Computed values

[PBEsol] ZnGaAlS4 (space group I-4), at 0.5 GPa (remark: without LO-TO splitting): maximum zone-center phonon frequency (no LO-TO splitting) = 450 1/cm
[MACE-MPA-0 (machine-learned potential)] orthorhombic inverse perovskite Ca3SiO (space group Pnma): formation energy = -1.54 eV per atom